At the PET-MAD (a learned potential) level, O on Mo(110) exposed to 3 L O2 at 350 K shows an adsorption energy of the last O atoms of -4.24 eV and a mean O adsorption energy of -4.91 eV. According to r2SCAN (VASP, relaxed, k points: 4), Ga for Si in plane 3 (site 1, with 4 Si as neighbours) at a contact of amorphous Ti0.50Si0.50 on Si, sample 2 has a segregation energy from the bulk of -1.04 eV, a shift of the electron barrier of 0.263 eV and a volume added by the dopant of 0.143 Å³. According to r2SCAN (VASP, relaxed), Se for Si in plane 2 (site 3, with 2 Ge and 2 Si as neighbours) at a contact of amorphous Ti0.50(Si,Ge)0.50 on Si0.5Ge0.5, wide sample 6 has a segregation energy from the bulk of -1.05 eV, a shift of the electron barrier of -0.285 eV and a volume added by the dopant of 7.11 Å³. At the r2SCAN (our DFT code, four layers) level, oxygen on a monolayer of W on Mo(110) shows a O adsorption energy at 1/4 ML of -4.32 eV and a change in work function at 1/4 ML of -0.15 eV. At the LDA (CP2K, unrelaxed, minimal basis) level, a Σ5(310) grain boundary in Mo with C in hole 1 shows a specific resistance of 0.6867 fΩ m². At the HSE06 + spin-orbit coupling level, arsenic replacing silicon at site 1 (surrounded by 3 Ge and 1 Si) in atomic layer 3 of sample 7 of an amorphous Ti0.50(Si,Ge)0.50 contact on Si0.5Ge0.5 shows a segregation energy from the bulk of -0.683 eV and a shift of the electron barrier of -0.959 eV. At the r2SCAN (VASP, relaxed) level, B_Si at the a-Ti0.50Si0.50/Si contact (sample 7, plane 2, site 4, neighbours: 1 Ti, 4 Si) shows a segregation energy from the bulk of 0.0462 eV, a shift of the electron barrier of 0.171 eV and a volume added by the dopant of -11.3 Å³. According to PET-MAD (a learned potential), a Σ13(134) Cu grain boundary with C at interstitial site 1 and C substituted at the tight site has a segregation energy per defect of -1.16 eV, a boundary energy of -0.225 J/m² and an excess volume of 0.571 Å. According to ωB97M-V (PySCF, def2-TZVPD, basis: jun-cc-pV(T+d)Z), AlF insertion into H3Ge-Cl has a binding energy of the complex of 17.86 kJ/mol and a reaction energy of -156.29 kJ/mol. At the HSE06 level, As hopping along Si⁰-Si²⁺-O at a Si(110)/SiO2 interface, model A (entry 40: Si-Si 2.33 Å, Si-O-Si 145°) at +1.6% strain with charge +1 shows an energy change in the hop of 1.23 eV and a migration barrier of 2.24 eV. At the PET-MAD (a learned potential, unrelaxed) level, Sb_Si at the a-Zr0.50Si0.50/Si contact (sample 2, plane 2, site 2, neighbours: 1 Zr, 4 Si) shows a segregation energy from the bulk of -0.526 eV. According to a tunnelling model on HSE06 + spin-orbit coupling, S_Si in the film at the a-Ti0.50Si0.50/Si interface (wide sample 8, site 2, coordination: 5 Ti, 1 Si) has a log10 of the contact resistivity in Ω cm² of -8.93.